First-principles data

## Si-on-C substitutional center near the interface of SiO2 with the polar basal planes of 4H-SiC, 6.4 Å into the 4H-SiC from interface 1, the Si face, (0001), of 4H-SiC against SiO2, at a site bonded to 4 Si
HSE results
remark: one site in one model; shallow levels aren't counted
equilibrium charge state for E_F = E_VBM of 4H-SiC: 1 e
stable charge state at the CBM of 4H-SiC: 0.00 e